First-principles data

| Compound | System | Functional | Remark | Result |
|---|---|---|---|---|
| gas-phase DEA channel WCl5(thf) + e⁻ → WCl5⁻ + THF | thf: tetrahydrofuran | B2GP-PLYP-D3(BJ)//ωB97X-D3(BJ) | not checked against measurements | thermodynamic threshold energy at 0 K -2.09 eV |
| a-HfO2 with OH coverage of 6.7 nm⁻² | reacted BuPO3H2 (split into C4H10O3P (on Hf) and H (on O)), surface coverage 0.42 nm⁻² | r2SCAN on r2SCAN+rVV10 geometries | one small patch, and a learned potential made the glass; other products may be lower | adsorbate-induced vacuum level shift relative to the adsorbate-free surface 0.07 eV |